DFT results

Crystal; Symmetry; System; Functional; Remark; Calculated E_gap [eV]
PdNi5B2; Immm; -; PBEsol+DMFT; -; 0.00
CGa₄Cl₆O; R3m; -; rVV10; -; 2.32
AlBN₂; P-4m2; -; HSE06@PBE; -; 3.89
ordered Cd₀.₇₅Zn₀.₂₅Se; P-43m; on the lattice of Cd3ZnS4; evGW@r²SCAN; -; 2.27
ErSeI; Pmmn; +1% biaxial strain in the (001) plane; rVV10; not the ground state; 0.00
Mn₂Au₇; P-31m; -; DFT-HSE06; not the ground state; 0.00
CuBaSO; Pmmm; -0.75% uniaxial strain along [001]; PBEsol+DMFT; -; 0.00
C₉H₇N₅; P-1; at 1.5 GPa; HSE06+D3; -; 4.65